DFT results

Within WC, 2H-silver (-1% equibiaxial strain in (11-20)) is found to have a density of states within about 0.2 eV of the Fermi energy of 0.281 states/eV per atom and a mean Fermi speed of 13.45 10⁵ m/s.